Simulation summary

Compound  Space group  System  Theory  Remark  Result
Bi4Nb10TcTeO36  P1  -  r2SCAN  the magnetic order is undecided  maximum on-site magnetic moment 1.62 Bohr magnetons; magnetisation μ0M 0.05 T; energy of the lowest non-ferromagnetic order relative to the ferromagnetic state 0.0 meV per magnetic atom
CoMn2O6  P-31m  -  r2SCAN+U+rVV10  -  mean atomic volume 10.3 Å³/atom
TlCa5Ge9O24  P1  -  HSE06  -  magnetic moment 0.00 Bohr magnetons per atom
Co3IrPd4  R-3m  -  r2SCAN  -  computed bandgap energy 0.00 eV
KAlO(TeO3)  Cmc21  neutral vacant oxygen site, O-rich limit  r2SCAN  -  E_f 2.76 eV
tetragonal Mo2B  I4/mcm  (332) facet  r2SCAN  -  vacuum work function 4.50 eV
HfZrO4  P21  (10-2) surface  r2SCAN  -  E_surf 1.50 J m⁻²
Bi2In3OF13  P-1  -  r2SCAN+rVV10  -  magnetic moment 0.00 Bohr magnetons per atom
KLi2VTe4  I-42m  -  r2SCAN+rVV10  -  compression modulus 21 GPa
YSc5ZrC4Sb2HF  R3m  -  r2SCAN  -  compression modulus 119 GPa
pyrite-type PtSb2  Pa-3  (111) facet  r2SCAN+rVV10  -  vacuum work function 4.64 eV
SrCu2O3  Cmmm  -  r2SCAN+U  -  magnetic moment 0.00 Bohr magnetons per atom
Au7Cd  I4/mmm  -  r2SCAN  -  compression modulus 143 GPa
Ba2Ti2Si2O  I4/mmm  -  r2SCAN  -  magnetic moment 0.07 Bohr magnetons per atom
Ca3Mg2RuO3  P4/nmm  -  r2SCAN+rVV10  -  heat of formation -2.02 eV atom⁻¹
RbBaZnIO6  F-43m  -  r2SCAN  -  computed bandgap energy 0.52 eV